compound  functional  energy relative to the P63mc (form 1) phase [meV per atom]
zinc-blende ZnS  WC  0.24